Hf₃Ir₃Co₃Al₂In (Imm2)
functional: GGA-PBEsol
ΔH_mix relative to HfIrCoAl (F-43m) and HfIrCoIn (F-43m): 1.554 meV atom⁻¹
VRH Poisson's ratio: 0.326
longitudinal wave velocity of the polycrystalline aggregate: 4.769 km/s
S-wave velocity of the polycrystalline material: 2.423 km/s
ΘD (elastic): 328.0 K